{"compound": "stack of α-In2Se3-type Ga2Se3 (fourfold side down), α-In2Se3-type Ga2Se3 (fourfold side up) and α-In2Se3-type Ga2Se3 (fourfold side up) (bottom to top) in AbBcA BaCcB CbAaC stacking", "system": "stacking notation starts at the bottom, capitals mark anions", "method": "DFT (LDA)", "remark": "not checked against measurements; rough, as the gap is nearly or fully closed; the LDA lacks long-range dispersion", "Eb per interface [meV Å⁻²]": 10.16}